DFT results

DD-PBE0 on HSE06 geometries gives a Zn–Ga defect pair (Zn(Ga)–Ga(As)) in cubic gallium(III) arsenide (charge 0, spin 1/2, about Cs symmetry, nucleus: As with 4 Ga at 2.45 to 2.46 Å, 4.02 Å from the atom with the most spin, mean of 2 alike) (remark: probably depends on the cell's size; the sign means little, as η is near 1) an arsenic-75 quadrupolar coupling constant C_Q of 16.6 MHz. HSE06 predicts that a B–As defect pair (B(Ga)–As(N)) in wurtzite gallium(III) nitride (space group No. 186) (charge +1, spin 1/2, about Cs symmetry, nucleus: As with 1 B at 2.22 Å and 3 Ga at 2.30 to 2.31 Å, part of the defect and with the most spin) has an arsenic-75 quadrupolar coupling constant C_Q of 241 MHz, an EFG asymmetry parameter η of 0.03, a Voronoi atomic spin population ρ of 0.377 electrons, a s-orbital spin population in the atom's PAW sphere of 0.010 electrons, a p-orbital spin population in the atom's PAW sphere of 0.245 electrons and an integrated d spin density inside the atomic PAW sphere of 0.001 electrons.